First-principles data

Compound, Space group, Case, Functional, Work function [eV]
Na3Ta7N12, C2/m, (001) surface, DFT-r2SCAN, 2.7
KPt4Cu, P-6m2, (11-20) surface, DFT-r2SCAN, 4.1
HfZnAlGe, Pmmm, (111) surface, DFT-r2SCAN, 4.3
Ca2PtSi3, P6/mmm, (10-11) surface, DFT-r2SCAN, 3.1
MnCo4Al5, P4/m, (120) surface, DFT-r2SCAN, 4.4
Th2InSb, Fm-3m, (321) surface, r²SCAN+rVV10, 3.5
Sc2GeTe, R-3m, (10-17) surface, DFT-r2SCAN, 4.5
TlZr2S4, P2_1/m, (001) surface, DFT-r2SCAN, 3.2
TiCoGa4Ge, P4/mmm, "(102) surface, no spin", DFT-r2SCAN, 4.3
Ba2Gd5Sb3Te4, I4/mmm, (001) surface, DFT-r2SCAN, 1.6
Hf3In2C2, P-3m1, (0001) surface, DFT-PBEsol, 4.2
lanthanum dialuminide (LaAl2), P6/mmm, (10-12) surface, DFT-r2SCAN, 3.1